First-principles data

TmNi10Si2 (P4/nmm) by r²SCAN -> colour CIELAB (L*) 82, colour CIELAB (a*) 0.00, colour CIELAB (b*) 1, colour CIELAB (C*) 1
ScPt4In3 (I4/mmm) by r²SCAN -> colour CIELAB (L*) 80, colour CIELAB (a*) 3, colour CIELAB (b*) 11, colour CIELAB (C*) 11
BaMg2Ag3 (Cmcm) by r²SCAN -> colour CIELAB (L*) 86, colour CIELAB (a*) 2, colour CIELAB (b*) 2, colour CIELAB (C*) 2
Ba2LaRhO6 (Fm-3m) by r²SCAN -> colour CIELAB (L*) 44, colour CIELAB (a*) 29, colour CIELAB (b*) 6, colour CIELAB (C*) 30